With PET-OMat-S (machine-learned potential), we obtain for BaPdLiGa (space group R3m, no. 160) a volume of 25 Å³/atom.
Calculations on MgHfCuZn (space group F4̄3m, no. 216) with DFT-PBEsol (remark: without LO-TO splitting) yield a highest zone-center phonon frequency of 271 cm-1.
With hybrid DFT (HSE06), we obtain for Na₂CdS₂ (space group P3m1, no. 156) a calculated smallest direct gap of 2.029 eV.
With WC, we obtain for HfZrO (space group P3m1, no. 156) (strained +3.6% in shear between [0001] and [11̄00]) a density of states within about 0.2 eV of the Fermi level of 0.285 states/eV per atom and a mean Fermi velocity of 5.397 10⁵ m/s.